r²SCAN predicts that MnZr2TiS6 (space group R3) has a product of resistivity and electron mean free path along the least favourable axis of 168 ×10⁻¹⁶ Ω m² and a spin polarisation of the current of -99 %.
r²SCAN+U+rVV10 predicts that MnSn2F6 (space group C2/c) has an electron DOS effective mass of 0.64 mₑ, an effective density of states in the conduction band at 300 K of 1.3e+19 cm⁻³, an energy difference from the first conduction band to the next with the same spin of 0.62 eV, an absolute energy difference between the majority- and minority-spin conduction band edges of 0.19 eV, a valence-band hole effective mass of 3.3 mₑ and a hole density-of-states effective mass of 2.1 mₑ.